Computed values

Compound & Symmetry & System & Functional & Electronic density of states near the Fermi level (within about 0.2 eV) [states/eV per atom] & Total energy per atom referenced to zero strain [meV atom⁻¹] & Mean in-plane stress (negative in compression) [GPa] \\
\hline
C2HfN3Nb4 & R3m, rhombohedral & +1.6% (0001) biaxial strain, out-of-plane dimension fixed & GGA-PBEsol & 0.363 & 11.60 & 10.54 \\